Crystal	Symmetry	Case	Theory	Remark	Result
GeMo3C3Sn	P3m1	at 20 GPa	DFT-PBE	-	near-Fermi-level density of states (DOS, window half-width ≈ 0.2 eV) 0.535 states/eV per atom
CuSn₂ZnO₄	P4mm	under 2 GPa pressure	optB86b-vdW	-	near-Fermi-level density of states (DOS, window half-width ≈ 0.2 eV) 0.223 states/eV per atom
2H-silver	-	-3% (0001) biaxial strain	revPBE+D3(BJ)	-	near-Fermi-level density of states (DOS, window half-width ≈ 0.2 eV) 0.277 states/eV per atom; ⟨vF⟩ 13.67 10⁵ m/s; mean biaxial stress (tension positive) -7.707 GPa
TaNb₄C₅	R-3m	-	DFT-PBEsol	-	near-Fermi-level density of states (DOS, window half-width ≈ 0.2 eV) 0.384 states/eV per atom
MnP-type iron arsenide	Pnma	-	DFT-r2SCAN	doubtful	near-Fermi-level density of states (DOS, window half-width ≈ 0.2 eV) 0.093 states/eV per atom
TaOSe	Pmn2₁	-	revPBE	-	near-Fermi-level density of states (DOS, window half-width ≈ 0.2 eV) 0.554 states/eV per atom
CoAl	P213	+1% uniaxial strain along [001], other dimensions held	DFT-PBE	-	near-Fermi-level density of states (DOS, window half-width ≈ 0.2 eV) 0.805 states/eV per atom; energy relative to the unstrained structure 1.193 meV per atom; axial stress under uniaxial loading (tensile positive) 2.911 GPa
LaYCuS₄	I4mm	under 20 GPa pressure	DFT (LDA)	-	near-Fermi-level density of states (DOS, window half-width ≈ 0.2 eV) 0.187 states/eV per atom